compound; space group; theory; shear modulus [GPa]; Young's modulus [GPa]
KY2Zr3N6; P-3m1; r²SCAN+rVV10; 102; 253